DFT results

[r²SCAN+rVV10] P21/m V2O5(001)/P63mc InN(0001)A interface: work of separation = 1.46 J/m², shortest distance across = 1.39 Å
[r²SCAN+rVV10] Pnma Ni2Si(001)/Ia-3d Gd3Ga5O12(110) interface (remark: this method failed a lab check: work of separation): work of separation = 2.29 J/m²